alpha-iron / DFT (PBEsol) / elastic constant C44 130.3 GPa / largest spin moment on one atom 2.117 μB / Poisson's ratio (Hill average) 0.296 / longitudinal speed of sound in a polycrystal 6.561 km/s / transverse speed of sound in a polycrystal 3.532 km/s / elastic Debye temperature 530.5 K [experiment: C44 = 118 GPa (bcc, single crystal, 298 K), ordered moment = 2.22 μB (bcc, for Fe, polarised neutron diffraction), Poisson's ratio = 0.28 (α, bcc), longitudinal speed of sound = 5960 m/s (298 K, Armco iron), transverse speed of sound = 3240 m/s, or 3.24 km/s (293 K), Debye temperature = 470 K (α (bcc), ferromagnetic)]
Sc3BiO6 in R3, #146 / DFT (PBEsol) / elastic constant C44 70.30 GPa / Poisson's ratio (Hill average) 0.310 / longitudinal speed of sound in a polycrystal 6.520 km/s / transverse speed of sound in a polycrystal 3.419 km/s / elastic Debye temperature 490.2 K